Calculated properties

Task: estimate the r2SCAN+rVV10 + transition-state theory with a kT/h prefactor result for an O vacancy near the interface of a-SiO<sub>2</sub> on ML MoS<sub>2</sub> (2.5 Å into the amorphous SiO2 from interface 1, total charge 0, reaction: Si-Si + H2O → Si-OH + H-Si) (remark: one path at one site in one model; the reactants have a lower arrangement; not checked against measurements).
Answer: log10 of the zero-point-corrected forward rate per second (at 125 °C) 1.5 and log10 of the zero-point-corrected forward rate per second (at 400 °C) 6.4

Task: estimate the HSE06 + transition-state theory with a kT/h prefactor result for V_O near the interfaces of SiO<sub>2</sub> on polar-terminated GaN (6.1 Å into the amorphous SiO2 from interface 1, the Ga face, (0001), of GaN against SiO2, total charge 0, reaction: Si-Si + H2O → Si-OH + H-Si) (remark: one path at one site in one model; may include a change elsewhere in the stack; not checked against measurements).
Answer: log10 of the zero-point-corrected forward rate per second (at 125 °C) 2.6, log10 of the zero-point-corrected forward rate per second (at 400 °C) 7.0, log10 of the zero-point-corrected reverse rate per second (at 125 °C) -32.2 and log10 of the zero-point-corrected reverse rate per second (at 400 °C) -13.6

Q: What does r2SCAN + transition-state theory with a kT/h prefactor give for an N dangling bond (backed by two Si) near the interface of nitrided SiO2 on Si0.75Ge0.25(110) strained to Si (0.3 Å into the amorphous SiO2 from interface 2, total charge 0, reaction: N-H → bare N + H in a nearby bond) (remark: one path at one site in one model; the bonds that change differ from those named; not checked against measurements)?
A: The log10 of the zero-point-corrected forward rate per second (at 125 °C) is -23.0, the log10 of the zero-point-corrected forward rate per second (at 400 °C) is -8.1, the log10 of the zero-point-corrected reverse rate per second (at 125 °C) is -15.0 and the log10 of the zero-point-corrected reverse rate per second (at 400 °C) is -3.4.

Task: estimate the LC-ωPBE + transition-state theory with a kT/h prefactor result for a Ge DB backed by three Ge atoms near the Ge(001)/GeO<sub>2</sub> interface (0.9 Å into the Ge from interface 1, total charge 0, reaction: Ge• + H2 → Ge-H + H) (remark: one path at one site in one model; not checked against measurements).
Answer: log10 of the zero-point-corrected forward rate per second (at 125 °C) -1.6 and log10 of the zero-point-corrected forward rate per second (at 400 °C) 4.5

Task: estimate the RPBE + transition-state theory with a kT/h prefactor result for a threefold-coordinated Si atom with three O neighbors and a dangling bond in the vicinity of the nitrided-SiO<sub>2</sub>/Si(001) interface (5.8 Å into the amorphous SiO2 from interface 1, total charge 0, reaction: Si-H → bare Si + H on a nearby anion) (remark: one path at one site in one model; the same calculation in HSE06 missed its lab check).
Answer: log10 of the zero-point-corrected forward rate per second (at 125 °C) -29.0, log10 of the zero-point-corrected forward rate per second (at 400 °C) -11.7, log10 of the zero-point-corrected reverse rate per second (at 125 °C) 1.5 and log10 of the zero-point-corrected reverse rate per second (at 400 °C) 6.4

Q: What does HSE06 + transition-state theory with a kT/h prefactor give for vacant O site near the boundary between non-crystalline ZrO<sub>2</sub> and non-crystalline SiO<sub>2</sub> (1.2 Å into the amorphous ZrO2 from interface 1, total charge +2, reaction: H in the O vacancy + H on a nearby anion → the vacancy + H2) (remark: one path at one site in one model; an end point may not be fully relaxed; more than one step, with one saddle converged; not checked against measurements)?
A: The log10 of the zero-point-corrected forward rate per second (at 125 °C) is 6.5, the log10 of the zero-point-corrected forward rate per second (at 400 °C) is 9.3, the log10 of the zero-point-corrected reverse rate per second (at 125 °C) is -2.9 and the log10 of the zero-point-corrected reverse rate per second (at 400 °C) is 3.8.

Task: estimate the r2SCAN + transition-state theory with a kT/h prefactor result for an O vacancy near the interface of amorphous SiO2 on amorphous InGaZnO4 (model 2) (0.4 Å into the amorphous SiO2 from interface 1, total charge +1, reaction: H in the O vacancy → the vacancy + H on a nearby anion) (remark: one path at one site in one model; may include a change elsewhere in the stack; not checked against measurements).
Answer: log10 of the zero-point-corrected forward rate per second (at 125 °C) -26.3 and log10 of the zero-point-corrected forward rate per second (at 400 °C) -10.1

Task: estimate the r2SCAN + transition-state theory with a kT/h prefactor result for near-interface trivalent silicon (two Si back bonds, one O back bond), HfO<sub>2</sub>/SiO<sub>2</sub> bilayer on Si(001) (0.6 Å into the Si from interface 1, the upper (001) face of Si against SiO2, total charge 0, reaction: Si• + HF → Si-F + H) (remark: one path at one site in one model; the released atom ends up bonded, not free; not checked against measurements).
Answer: log10 of the zero-point-corrected forward rate per second (at 125 °C) -6.5, log10 of the zero-point-corrected forward rate per second (at 400 °C) 1.6, log10 of the zero-point-corrected reverse rate per second (at 125 °C) -7.7 and log10 of the zero-point-corrected reverse rate per second (at 400 °C) 1.0

Task: estimate the RPBE + transition-state theory with a kT/h prefactor result for regular Al-O bond near the a-Al<sub>2</sub>O<sub>3</sub>/a-InGaZn<sub>4</sub>O<sub>7</sub> interface (1.3 Å into the amorphous Al2O3 from interface 2, total charge 0, reaction: Al-O + H2 → Al-H + H-O) (remark: one path at one site in one model; more than one step, with one saddle converged; not checked against measurements).
Answer: log10 of the zero-point-corrected forward rate per second (at 125 °C) -20.3, log10 of the zero-point-corrected forward rate per second (at 400 °C) -6.5, log10 of the zero-point-corrected reverse rate per second (at 125 °C) 7.2 and log10 of the zero-point-corrected reverse rate per second (at 400 °C) 9.7

Q: What does HSE06 + transition-state theory with a kT/h prefactor give for near-interface V_O, monoclinic HfO<sub>2</sub>(001) on amorphous SiO<sub>2</sub> (2.5 Å into the monoclinic HfO2 from interface 1, total charge +2, reaction: H in the O vacancy + H on a nearby anion → the vacancy + H2) (remark: one path at one site in one model; not checked against measurements)?
A: The log10 of the zero-point-corrected forward rate per second (at 125 °C) is -0.5, the log10 of the zero-point-corrected forward rate per second (at 400 °C) is 5.2, the log10 of the zero-point-corrected reverse rate per second (at 125 °C) is 5.2 and the log10 of the zero-point-corrected reverse rate per second (at 400 °C) is 8.6.

Task: estimate the r2SCAN + transition-state theory with a kT/h prefactor result for a carbon dangling bond (C on a top-layer Si site, with three C neighbors) near the interface between SiO<sub>2</sub> and the polar faces of 4H-SiC (model 4) (0.9 Å into the 4H-SiC from interface 1, the Si face, (0001), of 4H-SiC against SiO2, total charge 0, reaction: C-H + H′2 → C-H′ + HH′) (remark: one path at one site in one model; the same calculation in HSE06 missed its lab check).
Answer: log10 of the zero-point-corrected forward rate per second (at 125 °C) -38.5, log10 of the zero-point-corrected forward rate per second (at 400 °C) -17.3, log10 of the zero-point-corrected reverse rate per second (at 125 °C) -38.5 and log10 of the zero-point-corrected reverse rate per second (at 400 °C) -17.3

Q: What does HISS + transition-state theory with a kT/h prefactor give for an N dangling bond (backed by two Si and one Ga) near the interface of Si3N4 on the polar faces of GaN (1.3 Å into the amorphous Si3N4 from interface 1, the Ga face, (0001), of GaN against Si3N4, total charge +1, reaction: N-H + H on an anion → bare N + H2) (remark: one path at one site in one model; the bonds that change differ from those named; more than one step, with one saddle converged; a lower spin state wasn't relaxed; no saddle lies above both ends; not checked against measurements)?
A: The log10 of the zero-point-corrected forward rate per second (at 125 °C) is -59.0 and the log10 of the zero-point-corrected forward rate per second (at 400 °C) is -29.4.

Q: What does HISS + transition-state theory with a kT/h prefactor give for vacant O site near the boundary between non-crystalline HfO<sub>2</sub> and non-crystalline InGaZn<sub>4</sub>O<sub>7</sub> (6.6 Å into the amorphous InGaZn4O7 from interface 2, total charge +1, reaction: H in the O vacancy → the vacancy + H on a nearby anion) (remark: one path at one site in one model; an end point may not be fully relaxed; the path dips below its start; not checked against measurements)?
A: The log10 of the zero-point-corrected forward rate per second (at 125 °C) is -4.0 and the log10 of the zero-point-corrected forward rate per second (at 400 °C) is 3.2.

Task: estimate the r2SCAN + transition-state theory with a kT/h prefactor result for an O vacancy near the interface of Al2O3 on GaN(0001) (1.1 Å into the amorphous Al2O3 from interface 1, the Ga face, (0001), of GaN against Al2O3, total charge 0, reaction: the O vacancy + H2 → 2 H on its cations) (remark: one path at one site in one model; not checked against measurements).
Answer: log10 of the zero-point-corrected forward rate per second (at 125 °C) 8.0, log10 of the zero-point-corrected forward rate per second (at 400 °C) 10.3, log10 of the zero-point-corrected reverse rate per second (at 125 °C) -10.3 and log10 of the zero-point-corrected reverse rate per second (at 400 °C) -0.6

Task: estimate the RPBE + transition-state theory with a kT/h prefactor result for an O vacancy near the interface of amorphous Al2O3 on amorphous SiO2 (0.9 Å into the amorphous SiO2 from interface 1, total charge 0, reaction: Si-Si + H2 → Si-H + H-Si) (remark: one path at one site in one model; not checked against measurements).
Answer: log10 of the zero-point-corrected forward rate per second (at 125 °C) -21.6, log10 of the zero-point-corrected forward rate per second (at 400 °C) -7.3, log10 of the zero-point-corrected reverse rate per second (at 125 °C) -6.8 and log10 of the zero-point-corrected reverse rate per second (at 400 °C) 1.5

Task: estimate the r2SCAN+rVV10 + transition-state theory with a kT/h prefactor result for vacant O site near the boundary between non-crystalline HfO<sub>2</sub> and non-crystalline InGa<sub>3</sub>Zn<sub>2</sub>O<sub>8</sub> (0.7 Å into the amorphous InGa3Zn2O8 from interface 1, total charge 0, reaction: the O vacancy + H2 → 2 H on its cations) (remark: one path at one site in one model; an end point may not be fully relaxed; more than one step, with one saddle converged; not checked against measurements).
Answer: log10 of the zero-point-corrected forward rate per second (at 125 °C) -4.0 and log10 of the zero-point-corrected forward rate per second (at 400 °C) 3.1